Calculated properties

Crystal  Space group  System  Functional  Remark  Computed direct band gap [eV]  measured
Ga2InN4Y  I-4m2  -  HSE03  -  1.242  -
AuBiF4  Cmmm  -  GW (G₀W₀@LDA)  -  2.521  -
HfMg4O8Si  C2/m  under 16 GPa pressure  HSE06@PBE  -  5.521  -
chalcopyrite copper gallium diselenide  I-42d  -  TPSS  doubtful: the gap is so narrow that the bands may be crossed or inverted  0.088  band gap 1.68 eV (chalcopyrite, 300 K)
BiS3Sb  C2  (100)-plane biaxial strain: +2.4%  DFT-LDA  -  1.389  -
TiSn2SiO8  P3m1  at 3 GPa  DFT (PBEsol)  -  3.294  -
Ga2InP3  Imm2  (001)-plane biaxial strain: -2%  HSE06@PBE  -  2.189  -
Sn3GeSe8  P2/m  -  HSE06@PBE  doubtful  0.921  -
ordered W0.25Mo0.75Te2  Pmm2  -  HSE06 hybrid DFT  -  1.232  -
willemite-II silicon nitride  -  (001)-plane biaxial strain: +2%  HSE06@PBE  -  5.530  unstrained Si3N4 (γ, spinel, Fd-3m): band gap 5.05 eV
Au2Br5ClCs2  Fmm2  biaxially strained by +3% in the (001) plane, cell otherwise fixed  PBE+D3(BJ)  -  0.975  -
IMgScSe2  I-4m2  under 3 GPa pressure  HSE03  -  2.526  -